Formula  Space group  Theory  Remark  Highest-frequency Γ mode without LO–TO splitting [cm-1]
BaSi2O2N2  Pbcn  r2SCAN  has imaginary modes; without LO-TO splitting  1092
Cs2U3O8(TeO3)2  P-1  r2SCAN  without LO-TO splitting  845
chalcopyrite AIS  -  r2SCAN  without LO-TO splitting  324
Ag6SnTe4  Fmm2  r2SCAN+rVV10  without LO-TO splitting  160
S2O5F2  P-421c  r2SCAN+rVV10  without LO-TO splitting  1515
Ba2YCu2InO7  P4/mmm  r2SCAN  has imaginary modes; without LO-TO splitting  621
SrNiP2O7  P21/c  r2SCAN+U  without LO-TO splitting  1181
ordered CdSnSb0.5P1.5  C2  r2SCAN+rVV10  without LO-TO splitting  334
Sr7Zr(BO3)6  R-3  r2SCAN  without LO-TO splitting  1367
Ca2FeTaO6  P21/c  r2SCAN+U  without LO-TO splitting  813
CaMg14FeO16  Pmmm  r2SCAN+U  without LO-TO splitting  662
CrH2P3O10·2H2O  P2/c  r2SCAN+U+rVV10  has imaginary modes; without LO-TO splitting  3736
CaMo2O4  Pmmn  r2SCAN+U  without LO-TO splitting  615
TiMoC2  R3m  r2SCAN  without LO-TO splitting  739
SrAuSi3  I4mm  r2SCAN  without LO-TO splitting  356
MgRh2IrO6  R3  r2SCAN  without LO-TO splitting  654